DFT results

Q: What does PBEsol give for Ca(PF<sub>6</sub>)Cl (P-1)?
A: The relaxed 5d-level energy of trivalent cerium is 4.15 eV.